{"formula": "tetragonal Ga3ZnIr4Ca2", "sg": "P-4m2", "xc": "GGA-PBEsol", "lowest ω_opt(Γ) (< 0 if imaginary) [cm^-1]": 36.26}